Computed values

AlInN2 in P3m1, -1.5% uniaxial strain along [0001]; MACE-MPA-0 (machine-learned potential); volume: 13.2 Å³/atom
Au3Ga in Pm-3m; DFT (LDA); volume: 16.5 Å³/atom
CdHgSTe in Pmm2; PBE+D4; volume: 30.3 Å³/atom
CdSi4 in Fmmm; DFT-PBEsol; volume: 18.5 Å³/atom